Calculated properties

Task: estimate the DFT (r2SCAN) result for orthorhombic Li3SbS4 (lithium thioantimonate) in Pmn21, No. 31.
Answer: mean electron effective mass 1.10 electron masses

Q: What does DFT (r2SCAN) give for Ti2SnC MAX phase in P63/mmc?
A: The colour CIELAB (L*) is 75, the colour CIELAB (a*) is -2, the colour CIELAB (b*) is 0.00 and the colour CIELAB (C*) is 2.

Q: What does r2SCAN+rVV10 shifted to the HSE06 gap give for Cs2CdZn2S4 in C2/m?
A: The refractive index at 589 nm (at 28° from c) is 2.24, the refractive index at 589 nm (at 10° from a) is 2.30 and the refractive index at 589 nm (along b) is 2.31.

Q: What does DFT (r2SCAN) give for tetragonal ZnPt2MgSr in I-4m2, No. 119?
A: The states at the Fermi level is 0.35 per eV per atom.